First-principles data

[r²SCAN] In-Ga-Zn oxide (amorphous, 2:1:2 metal atomic ratio), 91 O atoms, non-defective cell, melt-quench realization 6 (remark: not checked against measurements; a learned potential made the glass): initial-state contribution to the oxygen 1s binding-energy shift, averaged over the 3 sites bonded to 2 gallium and 1 zinc atoms and referenced to the average of all oxygen sites = 0.02 eV, initial-state contribution to the oxygen 1s binding-energy shift, averaged over the 5 sites bonded to 1 gallium and 2 zinc atoms and referenced to the average of all oxygen sites = -0.10 eV, initial-state contribution to the oxygen 1s binding-energy shift, averaged over the 5 sites bonded to 2 indium and 1 gallium atoms and referenced to the average of all oxygen sites = -0.01 eV, mean initial-state O 1s BE shift from the all-site mean for the 5 sites with 2 In, 1 Ga and 1 Zn nearest neighbours = -0.07 eV, initial-state contribution to the oxygen 1s binding-energy shift, averaged over the 10 sites bonded to 2 indium and 1 zinc atoms and referenced to the average of all oxygen sites = -0.45 eV, initial-state contribution to the oxygen 1s binding-energy shift, averaged over the 6 sites bonded to 2 indium and 2 zinc atoms and referenced to the average of all oxygen sites = 0.02 eV
[RPBE] intergranular diffusion of F along the Σ13 (510)[001] symmetric tilt grain boundary of bcc Mo (remark: the same calculation in r2SCAN missed its lab check): energy barrier for interstitial fluorine migration parallel to [001] = 0.54 eV, energy barrier for interstitial fluorine migration parallel to [15̄0] = 2.75 eV
[PBEsol on r2SCAN+rVV10 geometries] perovskite-phase SrTiO₃ with Na occupying 4 of the Sr sites and Nb occupying 4 of the Ti sites in 8 formula units, stress-free P1 structure, one SQS configuration, axes of the pseudocubic cell with a ≤ b ≤ c (remark: not checked against measurements): average BEC of Ti along a = 7.05 e, average Z*bb(Ti) = 6.73 e, average c-axis Born charge of titanium = 6.10 e, average BEC of Nb along a = 8.21 e, average Z*bb(Nb) = 7.96 e, average c-axis Born charge of niobium = 7.43 e
[r²SCAN] ZB gallium arsenide, interstitial N, charge -1, Cs symmetry, local vibrational mode: the 2nd highest of 3: harmonic wavenumber = 623 1/cm, harmonic mode frequency ω (64-site supercell, Brillouin zone sampled at one point) = 599 1/cm, harmonic frequency ω with nitrogen-15 substituted for the defect's nitrogen-14 atom = 605 1/cm
[HSE06] monoclinic zirconia, substitutional Nb impurity at the Zr site, charge -1, spin 1, about C1 symmetry, nucleus: Nb with 7 O at 2.11 to 2.28 Å, part of the defect and with the most spin (remark: transition-metal guests' couplings missed their lab check; the orbital term is left out, and may be large): anisotropic hyperfine constant b of ⁹³Nb (A∥ = a + 2b) = 25.1 MHz
[r2SCAN ΔSCF on r2SCAN+rVV10 geometries] bare W(110), C atom (bonded to H, 2 C and Ru; one of 4 alike) of intact adsorbed RuCp2, coverage 0.88 per nm² (remark: its lab check passed, but had no case like this; partly dissociated, with a bond stretched by over 18%): C 1s binding energy (referenced to the Fermi level, calibrated to one measured line) = 284.49 eV
[ωB97X-D3(BJ)] gas-phase protolysis Pt(MeCp)(CH3)(NH2)2 + NH3 → Pt(MeCp)(NH2)3 + CH4 (remark: a ground state's spin is unsure): ΔrS(298 K, 1 bar) = -14.8 J/(mol K), zero-point energy correction to the reaction enthalpy = 0.6 kJ/mol
[transition-state theory on RPBE//r2SCAN+rVV10] otherwise clean 2×1 surface of fully strained Si₀.₅Ge₀.₅(001) on Si, in-plane strain −2.0%, reaction SnH3* → SnH2* + H* (decomposition of an adsorbed fragment; the group's H moves to a surface Si atom that is three or more bonds from its site, and its Sn atom bonds to a surface Si atom that is two bonds from its site) at the two atoms of one dimer (Si-SnH3 and Si-H), periodic surface cell, 2.36 nm² (remark: r2SCAN+rVV10 missed its lab check on barriers; a state with two lone dangling bonds may have a lower, spin-polarized form; one random arrangement of the alloy): log10 k (k in s⁻¹) at 400 °C = 9.2, log10 k (k in s⁻¹) at 600 °C = 9.9, log10 k (k in s⁻¹) at 800 °C = 10.4, log10 k (k in s⁻¹) at 1000 °C = 10.7
[rev-vdW-DF2] bare CoSi2(111), ending in a Si-Co-Si trilayer, ordered monolayer of the carboxylic acid C7H6O2 (R-COOH → RCOO* + ½ H2, R = phenyl) (remark: not checked against measurements; a small difference, which magnifies errors): differential reaction energy per molecule from 3.28 to 4.10 molecules/nm² (negative = favorable) = -2.9 eV
[r²SCAN] I_Se-doped wurtzite CdSe (P63mc, 1.39% of Se sites, 2.4×10²⁰ cm⁻³), periodic dopants (q = 0), undoped r2SCAN+rVV10 cell (remark: the same calculation in HSE06 missed its lab check): spin-orbit correction to the optical effective mass m*_opt in a rigid-band model of the pristine host at equal electron density = 0.0 %
[harmonic transition-state theory on RPBE//rev-vdW-DF2] the reaction Ti(CH3)2Cp2* → Ti(cyclo[CCHCHCHCH])(CH3)2(Cp)* + H* on Si/Ti-terminated Ti5Si3(0001) (remark: the program warned about an electronic state; an adsorbate's ring lies on the surface, and has nearly left its metal; the barrier may be too low, as DFT didn't follow the whole path): log10 of the reverse rate constant in s⁻¹ at 300 °C, per site at unit coverages = -0.6
[RPBE//rev-vdW-DF2] the reaction HCHO* → CH2* + O* on Rh(111) precovered with 1.9 acac per nm², 1.57 nm² cell, acac: acetylacetonate (remark: not checked against measurements): ΔrE for separately adsorbed species = 0.13 eV
[rev-vdW-DF2] P substituting for one Si atom at a depth of 5.0 Å in Si/Ti-terminated TiSi(210), axis convention b < c < a: height of the phosphorus atom over the uppermost atoms of the pristine surface = -4.98 Å, P displacement from the ideal lattice site = 0.02 Å, distance from the phosphorus atom to its nearest silicon neighbor = 2.42 Å, distance from the phosphorus atom to its nearest titanium neighbor = 2.52 Å, partial charge on P from Bader analysis = -1.59 e, max. host atom displacement = 0.05 Å
[HSE06] c-silicon, Al–Au defect pair (Al_Si–Au_Si), charge 0, spin 1, about C3v symmetry, nucleus: Si with 4 Si at 2.35 to 2.36 Å, 5.94 Å from the atom with the most spin, mean of 6 alike (remark: the ground state is unsure; the isotropic part lacks core polarization): isotropic part of the ²⁹Si hyperfine tensor = -8.30 MHz, anisotropic part b of the silicon-29 hyperfine interaction (where A∥ = a + 2b) = -2.23 MHz
[HSE06] Si₂N₂O (disilicon dinitride oxide) (Cmc2₁), substitutional C impurity at the N site, spin magnetic moments of 1 and 0 μB in charge states 0 and -1, respectively (remark: such values missed their lab check): PL band width W(0 K) for electron capture by the 0 state = 0.66 eV, emission linewidth at 0 K for hole capture by the -1 charge state = 0.65 eV
[rev-vdW-DF2 with HSE06 band edges] tetragonal barium titanate, substitutional Ag impurity at the Ba site, μi = μi(pure element) for every species (remark: the perfect host is probably unstable at 0 K; not checked against measurements): energy of defect formation with the Fermi level at the gap centre = 6.99 eV, stable charge state q at midgap EF = -1 e